{"formula": "amorphous InGaZnO4", "case": "Ga atom (bonded to 4 O; to 5 O without the defect; 2.11 Å from the defect) at an O vacancy holding one H (charge +1; as H on metal; the missing O was bonded to 1 In and 2 Ga; nearest metals Ga at 1.9 Å, Ga at 2.1 Å, In at 2.3 Å, Zn at 2.8 Å and Zn at 3.1 Å)", "xc": "HSE06 on r2SCAN geometries", "remark": "such values missed their lab check; a learned potential made the glass; includes a lasting rearrangement of the glass", "⁷¹Ga quadrupole coupling C_Q (eQV_zz/h) [MHz]": 20.6}